{"compound": "cubic NaTaO3", "space_group": "Pm-3m, No. 221", "system": "applied [110]–[001] shear of +1.5%", "method": "DFT-LDA", "energy relative to the unstrained cell [meV/atom]": 0.673, "shear stress [GPa]": 1.177}